* Al3In (Pm-3m): r²SCAN density of electronic states g(E) within roughly 0.4 eV on either side of the Fermi level 0.418 states/eV per atom, mixing enthalpy (reference states: Al and In, both in space group Fm-3m) 176.3 meV per atom